We ran r2SCAN+rVV10 on monoclinic Ca<sub>2</sub>ScHfSb<sub>4</sub> (No. 10) and found that its elastic stiffness C44 is 44.9 GPa, its elastic stiffness C55 is 44.2 GPa, its elastic stiffness C66 is 30.7 GPa, its elastic stiffness C15 is -20.7 GPa, its elastic stiffness C25 is 20.8 GPa and its elastic stiffness C35 is -0.3 GPa.